Calculations on the initial uptake of MoCl5 after the inhibitor CF3COOH (100 Pa; a layer with a one-molecule gap in each cell wherever it stays) on bare Mo(110) versus amorphous Si3N4 with 4.3 NH2 and 4.3 NH per nm² (precursor at 10 Pa) with transition-state theory on r2SCAN+rVV10 (no better than guessing on published processes) (remark: this method missed its lab check on sticking probabilities; first steps on ideal surfaces, not a film's selectivity; one patch of a glass that a learned potential made; the limits are for a further step that takes 1 s or no time; the slab has a lower form; this approach missed its lab check on selectivity; uptake on Mo(110) is rough; uptake on Si3N4 is rough) yield a lower bound on log10(r_uptake on Mo(110) / r_uptake on Si3N4) at 400 °C of 4.2 and a log10(uptake rate on Mo(110) / uptake rate on Si3N4) at 400 °C, upper limit of 6.3.